First-principles data

r²SCAN+rVV10 with HSE06 band edges gives a missing Te atom in hexagonal GaTe (P6$_{3}$/mmc, no. 194) (defect formation energy minimized over growth conditions) a formation energy with Fermi level at valence band top (charge +2) of 2.92 eV, a formation energy with Fermi level at valence band top (charge 0) of 1.97 eV, a formation energy with Fermi level at valence band top (charge -1) of 2.41 eV and a formation energy with Fermi level at valence band top (charge -2) of 3.11 eV.